intermetallic TcCuAl2 in P4/mmm, (101) surface by r²SCAN -> work function 4.44 eV
lanthanum cobalt arsenide (LaCoAs2) in P4/nmm, (101) surface by r²SCAN -> work function 4.12 eV
Ti6MnRu5 in Immm, (011) surface, no spin by r²SCAN -> work function 3.67 eV
intermetallic Pd2Au5 in C2/c, (201) surface by r²SCAN -> work function 5.25 eV